DFT results

Within HSE06@PBE, a sheet of BiSbSeTe2 (R3m) (1 layer) is found to have a calculated bandgap energy of 1.12 eV.

A freestanding sheet of SnSSe was studied in rev-vdW-DF2 (remark: doubtful), where its E_vac − E_VBM equals 6.33 eV.

Within DFT-r2SCAN, CsMgBr3 (R-3m) is found to have an electron effective mass of 0.39 m_0.

Within DFT (LDA), a neutral Mo-on-Te antisite (site 3 of 3) in Mo2SeTe3 (P3m1) (24-atom cell) is found to have a calculated E_LUMO − E_HOMO of 0.000 eV.

Within AM05, the neutral oxygen self-interstitial in Hf₂CO (R3̄m) (supercell size: 28 atoms) is found to have a DOS within ~0.4 eV of EF of 0.223 states/eV per atom.

Within r2SCAN+D3(BJ), BiIr2NbS8 (Pmn21) is found to have a lattice parameter along the a axis of 3.570 angstrom, a unit-cell edge length b of 12.05 angstrom, a cell length c of 11.47 angstrom, a theoretical density of 6.344 g/cm^3, a mean nearest-neighbour distance of 2.415 angstrom and an average spacing between adjacent layers of 5.737 angstrom.

Na2LiBi3S6 (C2/m) was studied in DFT-PBE, where its B0 equals 41 GPa.

Within WC, the (101̄0) surface plane of AuCuSn₂ (P3̄m1) (thickness t = 7.3 Å) is found to have a workfunction of 4.17 eV.

The (110) surface plane of CoAgAl₂ (P4/mmm) (thickness t = 8.0 Å) was studied in PET-OMat-S (machine-learned potential), where its γ_surf equals 1.33 J/m².

Experimentally, GaAs (F-43m) has an electron affinity of 4.07 eV (300 K). Within DFT-PBE, the (101̄0) surface plane of WZ GaAs (thickness t = 14.0 Å) is found to have an electron affinity of 4.16 eV.

Selenium-site arsenic (site 3 of 4) in Hf₂ZrS₂Se₄ (P3m1) (1 out of 16) was studied in DFT-PBE (remark: doubtful: the moment doesn't fit the electron count, so bands are partly filled on this k-mesh), where its total magnetic moment per cell equals 0.622 μB and its largest local magnetic moment (spin contribution) equals 0.209 μB.

A neutral missing nitrogen atom (site 2 of 2) in δ3-MoN (supercell size: 32 atoms) was studied in DFT (LDA), where its DOS within ~0.4 eV of EF equals 0.413 states/eV per atom.

The neutral oxygen self-interstitial in ZnCr₂O₄ (I4₁/amd) (supercell size: 28 atoms, reference: pure elements) was studied in DFT-PBE, where its E_f equals 2.28 eV.

Within DFT-r2SCAN, rhenium-site vanadium in ReO₃ (P6₃22) ((0001)-oriented, in-plane biaxial strain of +1.5%, 1 of 6 sites doped) is found to have a ΔE_sub of -1.68 eV.

mullite-type Bi₂Al₄O₉ was studied in DFT-PBEsol, where its calculated maximum gap around the Fermi energy equals 2.680 eV and its calculated E_LUMO − E_HOMO equals 2.680 eV.

W₃MoS₅TeSe₂ (Pm) was studied in rev-vdW-DF2, where its average bond length from Se to its 3 closest atoms equals 2.547 angstrom and its average bond length from Te to its 3 closest atoms equals 2.718 angstrom.